DFT results

Formula, Space group, System, Functional, Remark, Result
amorphous In-Ga oxide (In:Ga = 1:2), -, "Ga atom (neighbours O at 1.81, 1.85 and 1.87 Å; H at 1.59 Å; nearest metal In at 3.35 Å; 1.59 Å from the defect) at an O vacancy holding one H (charge -1; as H on metal; the missing O was bonded to 3 Ga; nearest metals Ga at 1.6 Å, Ga at 2.1 Å, Ga at 2.9 Å, In at 3.1 Å and In at 3.4 Å)", DFT (r2SCAN), "not checked against measurements; a learned potential made the glass; metals trap two of the electrons, and in HSE06 such forms are almost never as stable as charge +1; includes a lasting rearrangement of the glass; without the cell's charged background, about 0.2 eV higher per unit of positive charge; with the core hole its sign may differ", "initial-state chemical shift of the Ga 1s binding energy from its mean in the defect-free film 0.01 eV; Ga 1s BE shift (initial state only, same atom, defective minus pristine) 0.20 eV"
Br/InP(110) with 10.9 Br atoms nm⁻² adsorbed on the originally clean surface, -, "reaction Br(g) → Br(surface), in-plane supercell area: 1.47 nm2", rev-vdW-DF2//r2SCAN+rVV10, "r2SCAN+rVV10 missed its lab check on metals; a rebuilt layer, which a real surface needn't reach", mean differential reaction energy over the range from zero to this coverage -2.54 eV
CoFe, Pm-3m, "in tension along [111], other stresses relaxed", DFT (PBEsol), -, length of the most stretched Co–Fe bond at 0% tensile strain 2.426 Å; length of the most stretched Co–Fe bond at 1% tensile strain 2.451 Å; length of the most stretched Co–Fe bond at 2.5% tensile strain 2.487 Å; length of the most stretched Co–Fe bond at 5% tensile strain 2.548 Å; length of the most stretched Co–Fe bond at 7.5% tensile strain 2.608 Å; length of the most stretched Co–Fe bond at 10% tensile strain 2.669 Å
reactant complex of the gas-phase protolysis Si(CH3)3(N(CH3)2) + CH3CH2OH → Si(CH3)2(N(CH3)2)(OCH2CH3) + CH4, -, singlet state, PBE0-D3(BJ)//ωB97X-D3(BJ), not checked against measurements, H − H(separated reactants) at 298 K -30.7 kJ mol⁻¹
Si2H6 on Co/Si-terminated CoSi(100) with 1.3 iPr-amd nm⁻² preadsorbed, -, "1.56 nm² cell, iPr-amd: N,N'-diisopropylacetamidinate", rev-vdW-DF2, it may split as it lands, "q_ads (Bader) -0.18 e; work function change upon adsorption, ΔΦ 0.22 eV; highest harmonic vibrational frequency of the adsorbate 2061 cm^-1"
a free-standing (10-10) film of 6 cation layers cut from wurtzite (P63mc) AlN, -, "3×2 cell, bare, doped with 1 Lu for Al per 92 Å² cell, dopants in the second cation layer", one-shot HSE06 on r2SCAN+rVV10 orbitals and geometries, the same calculation in r2SCAN+rVV10 missed its lab check, "ΔE_seg(Lu) relative to the middle of the film, < 0 if favorable -0.244 eV per Lu"
amorphous indium gallium zinc oxide with an atomic ratio of In:Ga:Zn = 1:3:6, -, "O atom (bonded to 1 Ga and 2 Zn at 1.86 to 1.89 Å), no defects, quench #8", r2SCAN with semicore states, such values missed their lab check; a learned potential made the glass, ¹⁷O quadrupolar coupling constant C_Q 4.89 MHz
pristine TiN(100), -, "surface Ti atom (bonded to 5 N, and to Zn of the adsorbate; level with the adsorbate-free surface's top heavy atom; one of 2 alike) beside the adsorbed product of the step ZnEt2 → ZnEt* + Et*, θ = 0.86 nm⁻²", r2SCAN ΔSCF on r2SCAN+rVV10 geometries, "its lab check passed, but had no case like this; the product may have lower forms", "EB(Ti 2p3/2) − EB(substrate Ti 2p3/2) 0.02 eV; Ti 2p3/2 core-level shift excluding final-state screening, relative to the same line of the substrate -0.05 eV; Ti 2p3/2 core-level shift from the substrate line (final-state part only) 0.07 eV"
an O vacancy in amorphous In-Ga-Mg oxide (In:Ga:Mg = 1:1:1), -, "mean over sites, Fermi level at the conduction band minimum, against ½O2", hybrid DFT (HSE06), a learned potential made the glass; not checked against measurements; at some sites another trap is over 1 eV lower, "E_form, charge state 0 3.67 eV"
vapor-phase HI addition to OsO4 producing OsO3(OH)I, -, -, ωB97X-D3(BJ), -, "hydrogen–iodine distance across the broken bond in the product 2.47 Å; Mayer bond order (MBO) of the cleaved H–I bond in the product 0.05; distance between the newly bonded Os and I atoms in the product 2.75 Å; Os-I Mayer BO (bond formed, product) 0.79; distance between the newly bonded H and O atoms in the product 0.97 Å; H-O Mayer BO (bond formed, product) 0.94"
clean RuO2(110), -, "ordered monolayer of the sulfonic acid C4H10O3S (R-SO3H → RSO3* + H*, R = butyl, H* on a surface anion), molecular coverage 5.1 nm⁻², 2 per periodic cell", optB88-vdW on rev-vdW-DF2 geometries, "this kind of calculation missed its lab check; r2SCAN+rVV10's magnetism here may be an artefact; such changes were mostly too negative; noisy by about 0.05 eV; not every molecule is bonded to the surface; without spin, though the layer may be magnetic", work function difference (coated minus uncoated) 0.36 eV
hexagonal lanthanum oxide, -, "point defect Cu_La, charge -1, spin 1/2, about Cs symmetry, nucleus: La with 7 O at 2.33 to 2.95 Å, 4.01 Å from the atom with the most spin", DD-PBE0 on HSE06 geometries, -, local spin population from Voronoi analysis 0.003 electrons
elementary step CCCHC(O)CO* + * → CCCHC(C)O* + O* on Rh(100), -, -, rev-vdW-DF2, -, "breaking C-O bond distance at the TS 2.04 Å; imaginary frequency of the transition state (magnitude, rigid slab) 374 cm^-1; total net Bader charge of the adsorbed species in the TS geometry -1.35 e; zero-point vibrational energy correction to the forward reaction barrier -0.05 eV"
amorphous In-Ga-Zn oxide (In:Ga:Zn = 5:1:3), -, "O atom (bonded to 4 In; to 3 In without the defect; 3.42 Å from the defect) at an O vacancy holding one H (charge -1; as H on metal; the missing O was bonded to 4 In; nearest metals In at 1.7 Å, In at 1.8 Å, In at 2.2 Å, In at 2.4 Å and Zn at 3.2 Å)", DFT (r2SCAN), "not checked against measurements; a learned potential made the glass; it may ionize in a larger cell; metals trap two of the electrons, and in HSE06 such forms are almost never as stable as charge +1; without the cell's charged background, about 0.2 eV higher per unit of positive charge; with the core hole its sign may differ", "initial-state chemical shift of the O 1s binding energy from its mean in the defect-free film -0.41 eV; O 1s BE shift (initial state only, same atom, defective minus pristine) -0.04 eV"
rupture of the Si-N bond between SiF2 and NH in ring SiF2NH(SiH2NH)3 (cluster model of silicon nitride) by HF with H3O⁺ in water, -, "3 extra explicit H2O, [preassociated etchant] = 1 M, associative mechanism", ωB97M-V/C-PCM//B3LYP-D4, "this method missed its lab check; no saddle was found, so a constrained structure stands in for it", free energy at 25 °C of the third activated complex (cleavage of the Si-N bond) with the separated reactants taken as zero -10.9 kJ mol⁻¹
monoclinic P21/c Hf0.5Zr0.5O2 with 6.25% cation-site Sr doping and 3.12% of O sites vacant for charge compensation, -, "Hf15Zr15Sr2O62 SQS supercell, one configuration, matched to the polar phase's (001) plane at -2% biaxial strain, own lowest-energy orientation", DFT (PBEsol), not checked against measurements, energy relative to the polar orthorhombic Pca2_1 film -19.2 meV per formula unit
ring opening of adsorbed cyclo[CCHCHCHCH] to CHCHCHCHC* on Pt(111), -, -, harmonic transition-state theory on optB88-vdW//rev-vdW-DF2, the same calculation in rev-vdW-DF2 missed its lab check on barriers, decadic logarithm of the forward rate coefficient in s⁻¹ at 200 °C 0.7; decadic logarithm of the forward rate coefficient in s⁻¹ at 300 °C 3.0; decadic logarithm of the forward rate coefficient in s⁻¹ at 400 °C 4.5; log10(k_rev/s⁻¹) at 300 °C -1.1
cleavage of the Si–C bond in Si(OH)2F-CH2SiH3 (model cluster for SiC or SiCO) by aqueous NH2O⁻, -, "3 additional explicit water molecules, 1 M etchant, associative mechanism", ωB97M-V/SMD//B3LYP-D4, "this method missed its lab check; the change with temperature is unreliable; B3LYP-D4 and ωB97M-V disagree, so the saddle may be misplaced", "overall free-energy barrier ΔG‡ (80 °C, largest climb from the reactants or any earlier minimum) 139.6 kJ mol⁻¹; log10 k (Eyring, per bond, k in s⁻¹, 80 °C, 1 M etchant) -7.8"
AlH3(N(CH3)3) adsorbed on Al-terminated D023-ZrAl3(110), -, -, detailed balance with unit sticking on r2SCAN+rVV10//rev-vdW-DF2, "the same calculation in rev-vdW-DF2 missed its lab check on binding energies; some starts fell apart, so it may be short-lived", "desorption rate constant at 200 °C, log10(k/s⁻¹) -2.5; desorption rate constant at 300 °C, log10(k/s⁻¹) 0.9; desorption rate constant at 400 °C, log10(k/s⁻¹) 3.4"
bare monoclinic-phase HfO2 (001) substrate, -, "Cl atom (bonded to Cl, and to O and Hf of the surface) of intact adsorbed Cl2, θ = 0.95 nm⁻²", r2SCAN ΔSCF on r2SCAN+rVV10 geometries, "its lab check passed, but had no case like this; the surface is metastable, as it has a lower form; partly dissociated, with a bond stretched by over 18%; at best metastable, as a reacted form is lower; a bond of the surface opens; less sure, as electrons probably drifted into a level that the hole pulls down", "Cl 2p3/2 binding energy (referenced to the vacuum level of the adsorbate-free surface, calibrated to one measured line) 206.55 eV"
single W adatom on a 1-ML pseudomorphic Rh overlayer on Ir(111), -, -, DFT (PBEsol), not checked against measurements; the added element's arrangement is assumed, hopping barrier along the easiest diffusion direction 0.551 eV
"MoF5 + SiH3N(CH3)2 → Mo(N(CH3)2)F4 + SiH3F (ligand exchange, gas phase)", -, -, PW6B95-D3(BJ)//ωB97X-D3(BJ) (ωB97X-V for some structures), not checked against measurements, enthalpy of the doublet transition state relative to the separated reactants at 298 K -65.5 kJ mol⁻¹
α-quartz silica, P3_221, "nearest-neighbor Hf_Si–K_i pair, in the q = +1 charge state", DFT (r2SCAN), such values missed their lab check, "initial-state shift in O 1s core-electron binding energy (ΔCEBE) from its perfect-crystal value, for a single atom 3.2 Å from the defect center 0.31 eV; silicon 2p initial-state core-level shift (CLS) in binding energy with respect to the pristine crystal, for the one atom with the lower value among 2 inequivalent types 3.7 Å from the center of the defect 0.97 eV; initial-state chemical shift of the silicon 2p binding energy, referenced to the perfect lattice, for the atom with the higher value of 2 distinct kinds lying 3.7 Å from the centre of the defect 1.07 eV; initial-state shift in O 1s core-electron binding energy (ΔCEBE) from its perfect-crystal value, for a single atom 3.7 Å from the defect center 0.29 eV; initial-state shift in O 1s core-electron binding energy (ΔCEBE) from its perfect-crystal value, for a single atom 4.2 Å from the defect center 0.93 eV; initial-state shift in Si 2p core-electron binding energy (ΔCEBE) from its perfect-crystal value, for a single atom 4.3 Å from the defect center 1.01 eV"
HZO, Pc, "point defect S_O, polar orthorhombic phase, Hf and Zr in alternate (001) planes, charge -1, spin 1/2, on the O site with 1 Hf and 2 Zr at a mean 2.11 Å, about C1 symmetry, nucleus: Hf with 7 O at 2.03 to 2.27 Å, 3.42 Å from the atom with the most spin", PBEsol on HSE06 geometries, hardly checked against measurements for such a metal; the isotropic part lacks core polarization, ¹⁷⁷Hf Fermi contact hyperfine interaction 6.12 MHz; axial part (A∥ − A_iso)/2 of the ¹⁷⁷Hf hyperfine tensor -0.46 MHz
F on O's site in amorphous In-Ga oxide (In:Ga = 3:1), -, "at an O site originally bonded to In at 2.15 Å, In at 2.16 Å, In at 2.17 Å, In at 2.21 Å", DD-PBE0, a learned potential made the glass; not checked against measurements; one site in one model, "Fermi level, counted upwards from the conduction band minimum, at which the ion takes two electrons and parts into a neutral O vacancy and a distant ion (charge +1) 0.63 eV"
monoclinic zirconia, P2_1/c, "nearest-neighbor Si_Zr–Y_Zr pair, ground-state configuration in each charge state", DFT (r2SCAN), not checked against measurements, "minimum principal component of the elastic dipole tensor, charge state -1, Fermi level at the valence band maximum (positive for expansion) 4.9 eV; intermediate principal value of the force dipole tensor (elastic dipole, positive for dilation of the crystal) in the -1 charge state, EF at the valence band top 10.8 eV; largest principal value of the elastic dipole tensor in charge state -1 with the Fermi level at the VBM (positive for lattice expansion) 19.1 eV"
surface reaction Si3H8(ads) + F(ads) → SiH3SiH2SiH2(ads) + HF(ads) on Si-terminated hexagonal MoSi2(10-11), -, -, optB88-vdW//rev-vdW-DF2, the same calculation in rev-vdW-DF2 missed its lab check; the surface itself rearranges, transition-state energy relative to the separately adsorbed reactants 1.68 eV
rock-salt GaN co-doped with 25 at.% Zn and 25 at.% Sn (cation basis), -, "zero stress, one Ga24Zn12Sn12N48 special quasirandom structure (SQS)", DFT (r2SCAN), not checked against measurements, lattice parameter a 4.451 Å
dimerized (100) surface of Si0.5Ge0.5 with (2×1) periodicity and one chlorine atom adsorbed on each dimer atom, -, "O atom (bonded to O, and to Si of the surface; O-O 1.51 Å, O-surface Si 1.66 Å) of intact adsorbed O2, θ = 0.82 nm⁻²", r2SCAN+rVV10, "one random arrangement of the alloy; at best metastable, as a reacted form is lower; a bond of the surface opens", height above the topmost non-hydrogen atom of the adsorbate-free surface -1.6 Å
model 3 of a 4H-SiC slab with SiO2-covered polar surfaces, -, Si atom (bonded to 1 H at 1.81 Å and 3 C at 1.84 to 1.86 Å; bonded to the added H; 5.9 Å into the 4H-SiC from the interface at the Si face (0001) of 4H-SiC) at interstitial H (charge +1; 4.5 Å into the 4H-SiC from the interface at the Si face (0001) of 4H-SiC) in a stack, r2SCAN ΔSCF on HSE06 geometries, atoms' shifts narrowly missed their lab check; one small model of the interface; the frozen core made Si's shifts 12% too large in test molecules, Si 2p binding energy shift with respect to the same atom without the defect 1.06 eV
InAl3As4, P-43m, "vanadium (V, which isn't a vacancy) on Al's site, an ordered alloy", DFT (r2SCAN), -, Bader charge of the V atom in charge state +1 1.29 e; Bader charge of the V atom in charge state 0 1.25 e; Bader charge of the V atom in charge state -1 1.11 e
Ge4S3Se, P-1, "point defect As_i, chemically ordered alloy", hybrid DFT (HSE06), a lower state may be missing; this method missed its lab check, transition level ε(3+/1+) measured from the VBM 0.37 eV; transition level ε(3+/1+) measured down from the CBM 1.26 eV; transition level ε(1+/1-) measured from the VBM 0.38 eV; transition level ε(1+/1-) measured down from the CBM 1.26 eV